We ran DFT-r2SCAN on Sc8Ni2Ru (C2/m) and found that its average Bader charge of Sc is 1.23 e, its average Bader charge of Ni is -3.02 e and its average Bader charge of Ru is -3.80 e.

When monoclinic Al3 C3 Mn4 Sc2 (C2/c) is calculated with DFT-r2SCAN, the ρλ along the worst axis is 119 ×10⁻¹⁶ Ω m² and the transport spin polarisation is 9 %.